Computed values

Within r2SCAN meta-GGA, CaLa2Te3 (space group P-3m1) (+3.6% shear strain between [0001] and [1-100]) is found to have a mean distance to the nearest neighbour of 3.135 Å, a shortest distance from La to its first shell of neighbours of 3.151 Å and a longest distance from La to its first shell of neighbours of 3.347 Å.
Within DFT (PBEsol), Al4Co4Si3Ge (space group I4mm, tetragonal) is found to have a computed band gap of 0.00 eV.